First-principles data

Compound, Symmetry, Case, Functional, Energy difference ΔE with respect to the unstrained lattice [meV/atom], ⟨σ∥⟩ (tension positive) [GPa]
wurtzite CdSe, "P6₃mc, hexagonal", (101̄0) plane strained biaxially by -0.5%, DFT-PBEsol, 0.402, -0.342